Computed values

SiCH3 adsorbed on Al-terminated θ-CuAl2(001)
functional: rev-vdW-DF2
minimum adsorbate–surface Si–Al distance: 2.46 Å
C–H bond distance in the adsorbate: 1.10 Å
C–Si bond distance in the adsorbate: 1.90 Å